{"compound": "In3Ga3S2Te4", "space_group": "Cm", "system": "Zn substituting for Ga (site 2 of 3), 1 in 9", "method": "rev-vdW-DF2", "remark": "doubtful: it includes the strain energy of another functional's geometry", "substitution energy [eV]": 0.61}
{"compound": "LaCu2GaSn", "space_group": "P4/nmm", "system": "(100) surface, 6.6 Å film", "method": "HSE06", "remark": "doubtful: the cells may differ in a second way, such as a distortion that only some of them made, so their differences needn't come from the stated change", "work function [eV]": 3.82}
{"compound": "KAcCl₄", "space_group": "P4/mmm", "system": "cesium atom occupying a potassium lattice site (CsK), 1 in 4", "method": "BEEF-vdW", "remark": "doubtful: it includes the strain energy of another functional's geometry", "substitution energy [eV]": 0.16}
{"compound": "K₅H₄F", "space_group": "Immm", "system": "(100) face, 7.8 Å film", "method": "HISS", "ionization potential [eV]": 4.41}